| Compound | Symmetry | System | Functional | Remark | Result |
|---|---|---|---|---|---|
| Si | - | Zn on a lattice site adjacent to Ge on a lattice site, spin-polarized, total moment 1 μB at charge state -1 and 0 μB at charge state -2 | r2SCAN | - | mass-weighted displacement ΔQ between the charge states (-1/-2) 1.08 amu^½ Å; largest displacement of an atom between the charge states (-1/-2) 0.06 Å |
| hexagonal Laves phase Os$_2$Y | - | grain-boundary-free, perfectly rough surfaces (p = 0), orientationally averaged | r2SCAN+SOC + a Boltzmann size-effect model | not checked against measurements; its bulk resistivity comes from a calculation that missed its lab check; the phonons aren't converged; the lattice has imaginary phonons at 295 K in one or more functionals; the mean free path is too short for Boltzmann transport to be reliable | square-wire resistivity at 295 K (5 nm wide) 161 μΩ cm; square-wire resistivity at 295 K (10 nm wide) 147 μΩ cm; square-wire resistivity at 295 K (20 nm wide) 140 μΩ cm; square-wire resistivity at 295 K (50 nm wide) 136 μΩ cm |
| amorphous In-Zn-O with In:Zn = 1:3 | - | O atom (bonded to 2 In and 1 Zn; to 3 In without the defect; 2.20 Å from the defect) at an O vacancy holding one H (charge +1; as H on metal; the missing O was bonded to 1 In and 3 Zn; nearest metals In at 1.8 Å, Zn at 2.1 Å, Zn at 2.2 Å, Zn at 2.2 Å and In at 3.3 Å) | r2SCAN | not checked against measurements; a learned potential made the glass; without the cell's charged background, about 0.2 eV higher per unit of positive charge; with the core hole its sign may differ | initial-state O 1s binding-energy shift (relative to its element's mean in the defect-free film) -0.45 eV; initial-state O 1s binding-energy shift (relative to the same atom without the defect) 0.35 eV |
| α-Al$_2$O$_3$ | R$\bar{3}$c, rhombohedral | interstitial H adjacent to a Mg-for-Al substitution, μ$_{tot}$(q = -1) = 1 μB, μ$_{tot}$(q = -2) = 0 μB, q = -1 in a metastable atomic configuration | HISS | one charge is never the lowest (negative U); the pair isn't bound at some charges; from an extrapolated curve; such barriers missed their lab check, and real ones can be far lower | classical capture barrier from the configuration-coordinate curves (hole capture at charge -2) 1.26 eV |
| the product complex of the gas-phase protolysis RhCp(CO)2 + PH3 → Rh(PH2)(CO)2 + CpH | - | singlet | ωB97X-D3(BJ) | - | entropy at 298 K and 1 bar relative to the separated reactants -163.9 J/(mol K); total Hirshfeld charge on the first reactant's atoms 0.18 e |
| aqueous complexation [Ag(SO$_4$)(H$_2$O)$_3$]⁻ + SO$_4$²⁻ = [Ag(SO$_4$)$_2$]³⁻ + 3 H$_2$O | - | ligand, in any protonation state: sulfate | ωB97M-V/C-PCM//B3LYP-D4 with no outer waters | the same calculation in ωB97M-V/SMD missed its lab check; a structure keeps a stray imaginary mode | log10 of the binding constant at 25 °C 2.0 |
| the gas-phase ligand exchange RhCl3 + Si(CH3)3(N(CH3)2) → Rh(N(CH3)2)Cl2 + SiCl(CH3)3 | - | - | PBE0-D3(BJ)//ωB97X-D3(BJ) | not checked against measurements; a ground state's spin is unsure | activation enthalpy at 298 K (from separated reactants, triplet path) -56.5 kJ/mol |
| clean GaAs(110) | - | reaction PH3(g) → PH2* + H* (dissociative adsorption; PH2 goes to the Ga atom and H to the N atom) at two bonded surface atoms (bare Ga and bare N), 1.35 nm² cell | transition-state theory on rev-vdW-DF2//r2SCAN+rVV10 | r2SCAN+rVV10 missed its lab check on barriers | log10 of the rate of crossing the barrier in s⁻¹ (from the gas at 1 Torr, per free site, 400 °C) 0.5; log10 of the rate of crossing the barrier in s⁻¹ (from the gas at 1 Torr, per free site, 550 °C) 1.0; log10 of the rate of crossing the barrier in s⁻¹ (from the gas at 1 Torr, per free site, 700 °C) 1.3; log10 of the rate constant of crossing the barrier in s⁻¹ (from the adsorbed state, 400 °C) 6.3; log10 of the rate constant of crossing the barrier in s⁻¹ (from the adsorbed state, 550 °C) 7.4; log10 of the rate constant of crossing the barrier in s⁻¹ (from the adsorbed state, 700 °C) 8.2 |
| rhombohedral Bi$_2$Se$_3$ | - | Rh-for-Bi substitution | DD-RSH-CAM | this method missed its lab check | only stable charge 0.00 e |
| bare Mo(110) | - | band of the skeletal bend at C bonded to two C, Mo and N (mixed with the Mo-C stretch of C bonded to two C, Mo and N; the highest in wavenumber of 3 such; one mode per cell) at the reacting site after the step aniline → NHPh* + H* (aniline dissociates at a bond to H), 1.1 nm² cell | r2SCAN+rVV10 | the product may have lower forms | share of the named motion in the band 44 % |
| gaseous SnH3(iPr) | - | name: trihydrido(isopropyl)tin | binary-encounter-Bethe (BEB) theory on G0W0 levels//ωB97X-D3(BJ) | not checked against measurements | total electron-impact ionization cross section at 10 eV 0.0267 Å²; total electron-impact ionization cross section at 12 eV 0.484 Å²; total electron-impact ionization cross section at 15 eV 2.29 Å²; total electron-impact ionization cross section at 20 eV 5.89 Å²; total electron-impact ionization cross section at 30 eV 10.7 Å²; total electron-impact ionization cross section at 50 eV 14.0 Å² |
| a rearranged form of bare β-Si3N4(0001), after adsorbing 4.0 H per nm² | - | 1.50 nm² cell | RPBE//r2SCAN+rVV10 | - | shift of the vacuum level from the unmodified surface (against the potential deep in the slab) -0.95 eV |